Computed values

1. Ca4 H5 N1 (space group R3̄m): r2SCAN+rVV10 mass per unit volume 2.28 g/cm^3, energy relative to the most stable decomposition products 53 meV/atom, E_coh 3.29 eV atom⁻¹
2. Al3 Th2 Ti1 (space group R3̄m): DFT-r2SCAN mass per unit volume 7.54 g/cm^3, energy relative to the most stable decomposition products -3 meV/atom, E_coh 4.96 eV atom⁻¹, DOS at EF 0.89 per eV per atom
3. Co1 Fe8 (space group I4/mmm): DFT-r2SCAN mass per unit volume 8.01 g/cm^3, energy relative to the most stable decomposition products 2 meV/atom, E_coh 4.73 eV atom⁻¹, DOS at EF 0.71 per eV per atom
4. H5 K2 Ni1 (space group P4/mmm): DFT-r2SCAN mass per unit volume 2.06 g/cm^3, energy relative to the most stable decomposition products 19 meV/atom, E_coh 2.51 eV atom⁻¹
5. Hf2 O1 Zr2 (space group P3̄m1): DFT-r2SCAN mass per unit volume 9.87 g/cm^3, energy relative to the most stable decomposition products 106 meV/atom, E_coh 6.50 eV atom⁻¹, DOS at EF 0.72 per eV per atom
6. La1 Pd2 Sb2 (space group P4/nmm): DFT-r2SCAN mass per unit volume 8.60 g/cm^3, energy relative to the most stable decomposition products -16 meV/atom, E_coh 4.40 eV atom⁻¹, DOS at EF 0.35 per eV per atom
7. Ge3Te4 (space group P-3m1): r2SCAN+rVV10 mass per unit volume 6.03 g/cm^3, energy relative to the most stable decomposition products 48 meV/atom, E_coh 3.18 eV atom⁻¹, DOS at EF 0.56 per eV per atom
8. C4H7O4N7 (space group P-1): r2SCAN+rVV10 mass per unit volume 1.79 g/cm^3, energy relative to the most stable decomposition products 484 meV/atom, E_coh 4.31 eV atom⁻¹